Computed values

crystal, space group, functional, "E_mix (ref. HgTe and CdTe, both P63mc) [meV/atom]"
CdHg5Te6, P31m, r²SCAN, 2.563